Calculated properties

DFT-HSE06 predicts that Ca2La4Pd3Pt3 (I4/mmm) has a density of states within about 0.4 eV of the Fermi level of 0.462 states/eV per atom. DFT-HSE06 gives InS2Sc (P6_3/mmc, no. 194) ((0001)-plane biaxial strain: -3%) a lowest optical phonon at the zone centre (negative if imaginary) of 30.97 cm⁻¹. MGGAC predicts that CeHTe (P6_3/mmc, no. 194) has a density of states within about 0.2 eV of the Fermi level of 1.899 states/eV per atom, a spin polarisation near the Fermi level of 100 % and a largest spin moment on one atom of 1.008 μB. MACE-MPA-0 (machine-learned potential) predicts that MnNiTaTi (F-43m, no. 216) has a shear modulus (Hill average) of 54.90 GPa, a Young's modulus (Hill average) of 149.4 GPa, an elastic constant C11 of 249.2 GPa, an elastic constant C12 of 144.1 GPa, an elastic constant C44 of 56.52 GPa and a Poisson's ratio (Hill average) of 0.361. optB88-vdW gives PtS3Se3Zr2 (P3m1, no. 156) a calculated band gap of 0.29 eV. r2SCAN+SOC predicts that AgCa2In4Pt (Amm2, no. 38) has a density of states within about 0.4 eV of the Fermi level of 0.360 states/eV per atom. DFT-r2SCAN gives NaCaIrH6 (F-43m) (remark: without LO-TO splitting) a highest zone-center phonon of 2094 cm⁻¹. rMGGAC predicts that Ge5C (P3m1) has a density of states within about 0.2 eV of the Fermi level of 0.067 states/eV per atom. SevenNet-0+D3(BJ) (machine-learned potential) gives LuN3Y2 (Imm2, no. 44) a formation energy of -1.68 eV per atom. DFT-r2SCAN predicts that Sr2FeTaO6 (Fm-3m) (remark: not the ground state) has a magnetic moment of 0.50 μB per atom. r2SCAN+D3(BJ) gives Al8CaCdO14 (C2, no. 5) (uniaxial strain ∥ [010]: +1.5%) a mean electronic relative permittivity of 2.779 and a long-wavelength refractive index (mean over directions) of 1.667. DFT-HSE06 gives AlIn2 (P4/mmm, no. 123) (remark: doubtful) a mean Fermi velocity of 10.95 10⁵ m/s.